DFT results

compound	system	functional	remark	isotropic component of the ⁹¹Zr hyperfine tensor [MHz]
monoclinic ZrO2	La_Zr, charge +2, spin 3/2, about C1 symmetry, nucleus: Zr with 7 O at 2.01 to 2.35 Å, 7.51 Å from the atom with the most spin	r2SCAN on HSE06 geometries	a lower, rearranged state exists; the isotropic part is numerically unsure by about 3 MHz; the isotropic part lacks core polarization; in a test radical the isotropic part was over 25% off the all-electron value	3.80